Computed values

Ge₇S₃Se₄ in Cm, neutral vacancy on the Se sublattice (site 3 of 4), 42-atom cell | DFT-HSE06 | theoretical energy gap between occupied and unoccupied states: 0.000 eV
Hf3Sn2S2Se8 in P-3m1, Sb substituting for Sn, 1 in 6 | DFT-PBEsol | theoretical energy gap between occupied and unoccupied states: 0.000 eV
GeAs₂Te₄ in R-3m, Pd replacing Te (3-fold site), 1 in 16 | DFT-HSE06 | theoretical energy gap between occupied and unoccupied states: 0.094 eV
Rb₂NaInI₄ in P2/m, Zn replacing In, 1 in 4 | DD-r²SCANH | theoretical energy gap between occupied and unoccupied states: 2.417 eV | M_tot per cell: 1 μ_B | maximum local spin moment: 0.591 μ_B
SnGe₄Si₇ in Cm, Al replacing Ge (site 3 of 4), 1 in 12 | DFT-PBEsol | theoretical energy gap between occupied and unoccupied states: 0.000 eV
BiIn2SbTe6, neutral In-on-Te antisite (site 4 of 6) in a sheet, 20-atom cell | DFT-PBEsol | theoretical energy gap between occupied and unoccupied states: 0.000 eV
GaAl₅As₄Sb₂ in P3m1 | DFT-PBEsol | theoretical energy gap between occupied and unoccupied states: 0.000 eV
Ga4Al2P3Sb3 in Pm, neutral P vacancy (site 1 of 3), 24-atom cell | DFT-HSE06 | theoretical energy gap between occupied and unoccupied states: 0.000 eV
InGa3P2Sb2 in R3m, neutral Ga-on-P antisite (site 2 of 2), 32-atom cell | DFT-HSE06 | theoretical energy gap between occupied and unoccupied states: 0.000 eV
Hg₅Zn₃Te₈ in P1, Bi replacing Te (site 2 of 8), 1 in 16 | r²SCAN+SOC | theoretical energy gap between occupied and unoccupied states: 0.000 eV
ZrSn₄Se₁₀ in P-3m1, neutral vacancy on the Sn sublattice (site 2 of 2), 45-atom cell | HSE06+D3(BJ) (remark: doubtful: the cell's symmetry or starting geometry may have kept it from a lower structure) | theoretical energy gap between occupied and unoccupied states: 0.000 eV | M_tot per cell: 0.500 μ_B | maximum local spin moment: 0.131 μ_B
Cu₂CdSnTe₄ in I-42m, S replacing Te, 6.25% S | DFT-HSE06 | theoretical energy gap between occupied and unoccupied states: 0.651 eV